| Formula | System | Theory | Remark | no. of broken back bonds (whole cell) |
|---|---|---|---|---|
| rearranged bare monoclinic ZrO2(001) after adsorption of 0.9 HBr/nm² | 1.07 nm² cell | r²SCAN+rVV10 | - | 0 |
| initially adsorbate-free p(2×2) buckled-dimer Si0.5Ge0.5(100), bearing 6.5 adsorbed Cl atoms per nm² | 1.23 nm² cell | r²SCAN+rVV10 | one random arrangement of the alloy | 0 |
| HBr-covered GaN(10-10) (3.0 HBr/nm², initially bare) | 0.99 nm² cell | r²SCAN+rVV10 | - | 0 |
| β-Si3N4(0001) with 6.0 OH and 6.0 NH per nm², after adsorbing 0.7 HCl per nm² | 1.50 nm² cell | r²SCAN+rVV10 | the starting surface has a lower form | 0 |
| W(110) + 7.1 N/nm² (adsorbed on the bare surface) | 0.85 nm² cell | r²SCAN+rVV10 | - | 0 |
| Au(100) + 0.7 F/nm² (adsorbed on the bare surface) | 1.34 nm² cell | r²SCAN+rVV10 | - | 0 |
| 4H-polytype SiC(000-1) with a single H on each top C atom, after it has adsorbed 1.0 HCl per nm² | 0.98 nm² cell | r²SCAN+rVV10 | a rebuilt layer, which a real surface needn't reach; on the hexagonally stacked one of this polytype's two terraces | 1 |
| initially bare Mo(100), after adsorbing 1.3 Br per nm² | 0.79 nm² cell | r²SCAN+rVV10 | a rebuilt layer, which a real surface needn't reach; r2SCAN+rVV10's magnetism here may be an artefact | 1 |
| HBr-covered Cu2O(111) (4.8 HBr/nm², initially bare) | 1.24 nm² cell | r²SCAN+rVV10 | a rebuilt layer, which a real surface needn't reach | 12 |
| α-quartz SiO2(10-10) with 7.6 vicinal silanols per nm², after replacing 7.6 OH per nm² by Cl | 1.31 nm² cell | r²SCAN+rVV10 | - | 0 |
| initially unpassivated silicon (111), 2×2 adatom model with rest atoms, after adsorbing 5.2 fluorine atoms per nm² | 1.53 nm² cell | r²SCAN+rVV10 | a rebuilt layer, which a real surface needn't reach | 3 |
| initially bare MgO(100) after substitution of 11.4 O/nm² by S | 1.41 nm² cell | r²SCAN+rVV10 | a rebuilt layer, which a real surface needn't reach; the slab may be too thin | 12 |
| initially bare Ag(111), after adsorbing 6.9 H per nm² | 0.86 nm² cell | r²SCAN+rVV10 | - | 0 |
| Ge(100)-(2×1):H (one H per dimer atom) with 1.6 O per nm² adsorbed | 1.28 nm² cell | r²SCAN+rVV10 | a rebuilt layer, which a real surface needn't reach | 1 |
| initially bare Ru(10-10), after adsorbing 13.1 S per nm² | 0.92 nm² cell | r²SCAN+rVV10 | a rebuilt layer, which a real surface needn't reach; r2SCAN+rVV10's magnetism here may be an artefact | 16 |
| Rh(111) + 12.1 Cl/nm² (adsorbed on the bare surface) | 0.75 nm² cell | r²SCAN+rVV10 | a rebuilt layer, which a real surface needn't reach; r2SCAN+rVV10's magnetism here may be an artefact | 9 |
| pristine monoclinic HfO2(-111) slab after adding 3.1 HCl per nm² as adsorbate | 1.31 nm² cell | r²SCAN+rVV10 | a rebuilt layer, which a real surface needn't reach | 2 |
| initially bare rutile SnO2(110), after replacing 1.6 O per nm² by S | 1.29 nm² cell | r²SCAN+rVV10 | sensitive to the slab's thickness | 0 |